| Compound | Symmetry | Case | Method | Remark | Result | measured |
|---|---|---|---|---|---|---|
| Hg6GeS8 | #111 | - | HSE06 | - | theoretical bandgap energy 1.13 eV | - |
| W2NiB2 | #71 | - | r2SCAN | - | compression modulus 348 GPa | - |
| FeRh | P4/nmm | - | r2SCAN | - | highest magnetic moment on any atom 3.16 μB; saturation magnetisation μ_0M_s 1.79 T; absolute value of the spin polarization at E_F 46 %; energy gain of the FM state over the most stable alternative spin configuration 16 meV per magnetic atom | FeRh (CsCl type, Pm-3m): ordered moment 3.2 μB (for Fe, antiferromagnetic phase, neutron diffraction); FeRh (CsCl-type, Pm-3m): saturation moment per atom 1.85 μB (polycrystal, 52.0 at.% Rh; high-temperature ferromagnetic phase, extrapolated to 0 K, magnetization) |
| TlTi2CO2 | #194 | - | r2SCAN | - | heat of formation -1.86 eV/atom | - |
| LuW2SiS7 | #149 | - | HSE06+D3 | - | heat of formation -1.13 eV/atom | - |
| Zn4S3Cl2 | #119 | - | r2SCAN+rVV10 | - | volume 20.9 Å3/atom | - |
| Cu2SiSe3 | #36 | - | r2SCAN+rVV10 | - | density ρ 5.32 g/cc; cohesive energy per atom 3.87 eV/atom | Cu2SiSe3 (β, monoclinic, Cc): density 5.15 g/cm³ |
| BaCoAl4 | #51 | - | r2SCAN | - | density ρ 4.10 g/cc; energy above the lowest-energy combination of other phases 61 meV/atom; cohesive energy per atom 3.86 eV/atom; D(E_F) 0.44 per eV per atom | - |
| GaTh2N2 | #129 | (1 0 2) slab | LDA | - | electron work function 3.40 eV | - |
| NaCa3RuO6 | #167 | - | r2SCAN | - | magnetic moment per atom 0.00 μB per atom | - |
| PdCd2In | #194 | - | r2SCAN | - | compression modulus 88 GPa | - |
| Sc7IrMo8O32 | #12 | - | r2SCAN+U | - | magnetic moment per atom 0.00 μB per atom | - |
| In2Ge2O7 | #14 | - | G0W0@r2SCAN | - | theoretical E_g^QP (G₀W₀) 4.46 eV | In2Ge2O7 (C2/m): band gap 4.43 eV |
| Sr3LaAl8 | #51 | - | BEEF-vdW | - | heat of formation -0.30 eV/atom | - |
| La2RuAl3 | P63/mmc | (11-22) surface | r2SCAN | - | surface energy 1.23 J/m^2 | - |
| Pu4MnFe3Si4 | #111 | - | r2SCAN | - | volume 17.8 Å3/atom | - |
| Ac3O4 | #220 | - | r2SCAN | - | density ρ 10.29 g/cc; energy above the lowest-energy combination of other phases 274 meV/atom; cohesive energy per atom 6.29 eV/atom; D(E_F) 0.63 per eV per atom | - |
| Gd4IrTe3 | #11 | - | r2SCAN+rVV10 | - | highest magnetic moment on any atom 7.15 μB; saturation magnetisation μ_0M_s 0.77 T; absolute value of the spin polarization at E_F 17 %; energy gain of the FM state over the most stable alternative spin configuration -13 meV per magnetic atom | - |
| TaFeOsAl | #216 | - | HSE06 | - | theoretical bandgap energy 1.18 eV | - |
| CaSi4O9 | #12 | - | r2SCAN | - | volume 13.0 Å3/atom | - |
| Ni11B8 | Pbam | - | r2SCAN | - | density ρ 7.67 g/cc; cohesive energy per atom 5.51 eV/atom; D(E_F) 0.392 per eV per atom | - |
| ramsdellite TiO2 | Pnma | interstitial He | revTPSS | in a cell of 24 atoms | E_b of one added He atom -0.88 eV; change in cell volume induced by one extra helium atom 8.0 Å^3 | - |
| Mg2Cu3Be | #212 | - | r2SCAN | - | magnetic moment per atom 0.00 μB per atom | - |
| LiIn9SnSe4S12 | #25 | - | r2SCAN+rVV10 | - | compression modulus 56 GPa | - |
| Ca2MgTeO6 | #2 | (0 1 1) slab | r2SCAN | - | surface energy 1.05 J/m^2 | - |
| Yb4ZrN4 | #10 | (2 0 -1) slab | r2SCAN | - | surface energy 1.61 J/m^2 | - |
| Cr2Mo3O12 | R-3 | - | r2SCAN | - | heat of formation -2.20 eV/atom | - |
| Rh2SiSb | #11 | - | PBEsol | - | magnetic moment per atom 0.00 μB per atom | - |
| Pr2CuGe6H3 | #12 | - | r2SCAN | - | density ρ 5.89 g/cc; energy above the lowest-energy combination of other phases 175 meV/atom; D(E_F) 0.20 per eV per atom | - |
| YNi2 | #191 | (10-11) slab, spin-unpolarized | LDA | - | surface energy 1.56 J/m^2 | - |
| P4S3 | #62 | - | DD-r2SCANH | - | theoretical bandgap energy 3.88 eV | - |
| Ti2VOs3 | P-3m1 | - | r2SCAN | - | shear modulus 143 GPa; elastic modulus 365 GPa | - |